Computed values

With r2SCAN, we obtain for tetragonal RbAgO in I4/mmm a bulk modulus of 29 GPa. With r2SCAN+rVV10, we obtain for monoclinic C20H14Cl2 in P2_1/c a convex hull distance ΔE_hull of 128 meV per atom, an atomisation energy per atom of 5.31 eV/atom and a mass density of 1.50 g/cm³. With r2SCAN, we obtain for rhombohedral Mn4Co8Ga3Al in R-3m a number of electrons in occupied 4p states per Ga atom of 2.8, an EF-referenced center of mass of the occupied Ga 4p partial DOS of -3.80 eV, a number of electrons in occupied 3p states per Al atom of 2.6 and an EF-referenced center of mass of the occupied Al 3p partial DOS of -3.67 eV. With r2SCAN, we obtain for tetragonal YTiMnGe2 in I-4m2 a maximum local spin magnetic moment μ_spin within a sphere of 3.39 μB. With r2SCAN+rVV10, we obtain for monoclinic Cs3ScPu2Se6 in C2/m an average electron effective mass of 21.00 mₑ. With r2SCAN, we obtain for Sc2NbPd9 in P4/mmm a stiffness coefficient c11 of 261 GPa, a stiffness coefficient c12 of 134 GPa, a stiffness coefficient c13 of 135 GPa, a stiffness coefficient c33 of 255 GPa, a stiffness coefficient c44 of 102 GPa and a stiffness coefficient c66 of 106 GPa. Calculations on Tl2CdNpCl8 in P2/m with r2SCAN+rVV10 yield a volume of 30.9 Å³ per atom. Calculations on rhombohedral Li2AgAl2 in R-3m with r2SCAN yield an Ag-4d N(EF) per eV per Ag atom of 0.029 and an Al-3p N(EF) per eV per Al atom of 0.28. Calculations on post-perovskite NaZnF3 with r2SCAN yield a stiffness coefficient c44 of 23.1 GPa, a stiffness coefficient c55 of 22.4 GPa and a stiffness coefficient c66 of 34.9 GPa. With r2SCAN, we obtain for TbH3 in Fm-3m a R at λ = 450 nm of 39 %, a R at λ = 550 nm of 39 %, a R at λ = 633 nm of 42 % and a R at λ = 650 nm of 42 %. Calculations on orthorhombic SrMg10Pd2 in Fmmm with r2SCAN yield a width of the hyperbolic region of 0.00 eV and an average imaginary part of the interband relative permittivity (800–2500 nm) of 52. With r2SCAN, we obtain for triclinic Ti2O(PO4)2·2H2O in P-1 a number of electrons in occupied 2p states per O atom of 5.0 and a band center ε_2p − E_VBM of occupied O states of -3.00 eV. With r2SCAN+rVV10, we obtain for monoclinic Hg2Tl6SeS2 in C2/m a convex hull distance ΔE_hull of 59 meV per atom, an atomisation energy per atom of 2.51 eV/atom, a mass density of 8.69 g/cm³ and a DFT+SOC formation energy of -0.223 eV/atom. Calculations on triclinic Co2GeF8 in P-1 with r2SCAN+U yield a shear modulus μ of 30.4 GPa, an E-modulus of 80.7 GPa, a Poisson's ratio of 0.33, a mass density of 4.49 g/cm³, a K of 74.7 GPa and a universal anisotropy index A^U of 2.9. Calculations on monoclinic K4Au8Ga in C2/m with r2SCAN yield a density of states at the Fermi level with spin-orbit coupling of 0.24 per eV per atom. With r2SCAN, we obtain for tetragonal ScPtAu2 in I4/mmm an interband contribution to ε2 at 3 eV of 23 and an interband contribution to ε2 at 5 eV of 9.2.